Computed values

- SrPbHfTiO$_6$ [Pmmm, orthorhombic], (001) biaxial strain, ε = +1.5%: DFT (PBEsol) hole mass (harmonic mean over directions) 0.483 m_e, energy relative to the unstrained cell 5.627 meV/atom, mean in-plane stress, positive in tension 4.812 GPa
- ordered In$_{0.25}$Ga$_{0.25}$Al$_{0.5}$As$_{0.25}$P$_{0.5}$Sb$_{0.25}$ [Pm, monoclinic], shear strain of +1.5% between the [001] and [010] directions: MS2 hole mass (harmonic mean over directions) 0.230 m_e
- Pb$_5$SnS$_4$Se$_2$ [C2/m, monoclinic]: DFT (PBE) (remark: doubtful: the gap is so narrow that the bands may be inverted) hole mass (harmonic mean over directions) 0.121 m_e
- ordered W$_{0.5}$Mo$_{0.5}$O$_3$ [P2$_1$, monoclinic], (001) biaxial strain, ε = -2%: r2SCAN meta-GGA (remark: doubtful) hole mass (harmonic mean over directions) 1.622 m_e
- ordered Sc$_{0.5}$In$_{0.25}$Al$_{0.25}$N [Pmmm, orthorhombic], under 10 GPa pressure: DFT (PBEsol) hole mass (harmonic mean over directions) 0.424 m_e
- ordered Hf$_{0.75}$Zr$_{0.25}$O$_2$ [Pmm2, orthorhombic], (100) biaxial strain, ε = +2.25%: DFT (PBEsol) hole mass (harmonic mean over directions) 1.211 m_e, mean in-plane stress, positive in tension 5.995 GPa
- thortveitite-type manganese pyrovanadate, +3% equibiaxial strain in (100), other strain components zero: DFT (PBE) (remark: doubtful) hole mass (harmonic mean over directions) 0.720 m_e
- ordered HfGe$_{0.5}$Si$_{0.5}$O$_4$ [I$\bar{4}$, tetragonal]: DFT (PBE) (remark: doubtful) hole mass (harmonic mean over directions) 1.462 m_e
- Sc$_2$GeSiO$_7$ [Cm, monoclinic]: WC (remark: doubtful) hole mass (harmonic mean over directions) 2.992 m_e
- ordered Ga$_{0.6}$Al$_{0.4}$N [R3m, rhombohedral], (0001) biaxial strain, ε = +0.75%: BLYP+D3(BJ) hole mass (harmonic mean over directions) 0.568 m_e
- Sb2FeGaO6 [R3]: DFT (PBE) (remark: doubtful) hole mass (harmonic mean over directions) 2.112 m_e
- cubic CsSnBr3 [Pm-3m]: DFT (PBE) hole mass (harmonic mean over directions) 0.068 m_e
- ScAlO3 [R-3c], at 15 GPa: r2SCAN meta-GGA hole mass (harmonic mean over directions) 0.931 m_e
- HfZrTi2S8 [Pm], -3.6% biaxial strain in the (001) plane: GFN1-xTB (tight binding) (remark: doubtful: it relaxed to a cell whose proportions differ from the given one's by over 8%) hole mass (harmonic mean over directions) 0.723 m_e, energy relative to the unstrained cell 21.64 meV/atom, mean in-plane stress, positive in tension -5.461 GPa
- LaOCl (lanthanum oxychloride) [P4/nmm, tetragonal]: DFT (PBE) (remark: doubtful) hole mass (harmonic mean over directions) 1.114 m_e
- mercury zinc telluride HgZn$_5$Te$_6$ [Cm, monoclinic], -3% equibiaxial strain in (100), other strain components zero: DFT-LDA hole mass (harmonic mean over directions) 0.172 m_e
- CuI (copper iodide) [P3m1, trigonal], +2% equibiaxial strain in (0001), other strain components zero: PBE+D3 hole mass (harmonic mean over directions) 0.728 m_e; vs measured: unstrained CuI (γ, F-43m): hole mass = 1.4 m_e
- 8H-silicon carbide, uniaxial strain ε = -0.8% along [1$\bar{1}$00]: DFT (PBE) hole mass (harmonic mean over directions) 0.663 m_e, energy relative to the unstrained cell 0.984 meV/atom, uniaxial stress, positive in tension -3.693 GPa; vs measured: unstrained SiC (alpha, wurtzite, P63mc): hole mass = 1 m_e (300 K)
- GeSi$_2$O$_6$ [C222, orthorhombic], uniaxially strained by +1% along [001], zero transverse strain: DFT-LDA (remark: doubtful) hole mass (harmonic mean over directions) 2.812 m_e
- baddeleyite-type hafnia: PW91 hole mass (harmonic mean over directions) 2.463 m_e
- ordered Ba$_{0.5}$Sr$_{0.5}$TiO$_3$ [I4mm, tetragonal], uniaxial strain ε = +2% along [100]: DFT (PBE) (remark: doubtful) hole mass (harmonic mean over directions) 1.154 m_e
- zinc aluminum zirconium nitride ZnAl$_2$ZrN$_4$ [Pm, monoclinic], under 6 GPa pressure: GLLB-SC (remark: doubtful) hole mass (harmonic mean over directions) 7.824 m_e
- ordered In$_{0.2}$Ga$_{0.4}$Al$_{0.4}$As [Cm, monoclinic], (001) biaxial strain, ε = +2%: r2SCAN meta-GGA hole mass (harmonic mean over directions) 0.160 m_e, energy relative to the unstrained cell 7.361 meV/atom, mean in-plane stress, positive in tension 2.460 GPa
- rosiaite-type strontium metaantimonate: DFT (PBEsol) hole mass (harmonic mean over directions) 3.594 m_e
- PbCdSSe [R3m, rhombohedral]: rev-vdW-DF2 hole mass (harmonic mean over directions) 0.500 m_e
- lead zirconium titanium oxide Pb$_3$ZrTi$_2$O$_9$ [Cmmm, orthorhombic], under 6 GPa pressure: r2SCAN+rVV10 hole mass (harmonic mean over directions) 0.468 m_e
- alpha-mercurous molybdate, uniaxial strain ε = +2.4% along [001]: GLLB-SC hole mass (harmonic mean over directions) 0.682 m_e
- H2SnWO6 [R-3]: DFT (PBEsol) hole mass (harmonic mean over directions) 1.103 m_e
- ordered W$_{0.75}$Mo$_{0.25}$Se$_2$ [P$\bar{6}$m2, hexagonal], under 2 GPa pressure: PBE+D3(BJ) hole mass (harmonic mean over directions) 0.815 m_e
- ordered Ge$_{0.5}$Si$_{2.5}$N$_4$ [Pm, monoclinic], (001) biaxial strain, ε = +3%: DFT (PBEsol) hole mass (harmonic mean over directions) 1.037 m_e, energy relative to the unstrained cell 25.16 meV/atom, mean in-plane stress, positive in tension 12.18 GPa
- Cs2Pt3S2Se2 [Fmm2]: DFT (PBEsol) hole mass (harmonic mean over directions) 1.011 m_e
- sodium vanadium nitride Na$_3$V$_6$N$_{11}$ [P4bm, tetragonal]: r2SCAN+rVV10 hole mass (harmonic mean over directions) 1.621 m_e